Calculated properties

- gaseous MoHCl3(PMe3)2: PBE0-D3(BJ) atoms-in-molecules (AIM) charge of the central Mo atom 1.54 e